Computed values

At the PET-MAD-S 1.6 (machine-learned potential) level, GaZn4Ba5(110) surface (P4/mmm) (t_film = 8.5 Å) shows a surface energy per unit area of 0.46 J/m^2.